Simulation summary

Q: What does HSE06+D3(BJ) give for Sb2STe2 (P2/m) (remark: doubtful: the gap is so narrow that the bands may be inverted)?
A: The mean electron mass is 0.18 electron masses.

Q: What does r²SCAN give for Co-site Ni (next to 10 Co and 2 Pd) in Co8Pd (I4/mmm) (1 of 24 replaced)?
A: The density of states within about 0.4 eV of the Fermi level is 0.803 states/eV per atom, the spin polarisation near the Fermi level is -69.98 %, the net spin moment of the cell is 43.85 μB and the largest spin moment on one atom is 1.927 μB.

Q: What does PBEsol+DMFT give for the (11-20) surface of IrCo2NiGa4 (R-3m) (4.1 Å film)?
A: The largest lasting moment of a d shell in the paramagnet is 0.847 μB, the largest instantaneous moment of a d shell is 1.561 μB and the mass enhancement of the quasiparticles is 2.097.

Task: estimate the MACE-MPA-0+D3(BJ) (machine-learned potential) result for Al substituting for Ga in In2Ga2P3As (Fmm2) (1 in 8).
Answer: substitution energy -0.3 eV

Task: estimate the rVV10 result for Hf2TaS4Se2 (C2/m).
Answer: bulk modulus 39 GPa

Task: estimate the r²SCAN result for BBrCl4Sc4 (C2/m).
Answer: density of states within about 0.4 eV of the Fermi level 0.374 states/eV per atom

Task: estimate the BEEF-vdW result for Nb5Te4 (I4/m).
Answer: density of states within about 0.4 eV of the Fermi level 0.675 states/eV per atom

Task: estimate the GGA-PBEsol result for the BiCuO3(001) surface (P21/c) (12.6 Å slab).
Answer: electron affinity 5.0 eV